{"formula": "BaAl2ZrO6", "sg": "P4/mmm", "xc": "HSE06@PBE", "calculated E_g (direct) [eV]": 4.075}